First-principles data

Crystal & System & Functional & Remark & Result \\
\hline
slab model of the monoclinic Hf$_{0.5}$Zr$_{0.5}$O$_2$ ($\bar{1}$11) surface (P21/c, free-standing, 5 cation layers) & Hf planes alternating with Zr planes, H$_2$O coverage: 2 per 44 Å² cell on each face & one-shot HSE06 on r2SCAN+rVV10 orbitals and geometries & the same calculation in r2SCAN+rVV10 missed its lab check & surface energy (mean of both faces, relative to the crystal and free H2O at 0 K) 0.2 J/m²; energy change from the bare film (per H2O taken up, negative if favorable) -1.181 eV \\
free-standing ZrO$_2$ slab (parent phase: polar orthorhombic Pca21, orientation: (100), cation layers: 6) & polar axis along [001], (1×2) surface cell, no adsorbates & HSE06 on r2SCAN+rVV10 geometries & not checked against measurements & surface energy (mean of both faces) 1.4 J/m²; energy relative to the bulk monoclinic (P21/c) phase 430.4 meV per cation; energy of the crystal that it was cut from relative to the bulk monoclinic (P21/c) phase 62.7 meV per cation; magnitude of the difference between its faces' vacuum levels 0.00 eV \\
free-standing HfO$_2$ slab (parent phase: polar orthorhombic Pca21, orientation: (101), cation layers: 8) & polarized along c, with OH⁻ and H⁺ bound to the positive and negative surfaces respectively, each at a coverage of 1 per 36 Å² & PBEsol on r2SCAN+rVV10 geometries & not checked against measurements & surface energy (mean of both faces, relative to the crystal and free H2O at 0 K) 1.2 J/m²; energy relative to the bulk monoclinic (P21/c) phase and free H2O at 0 K 414.6 meV per cation; energy of the crystal that it was cut from relative to the bulk monoclinic (P21/c) phase 60.0 meV per cation; energy change from the bare film (per pair of charges put on the faces, taking up H2O, negative if favorable) -3.276 eV \\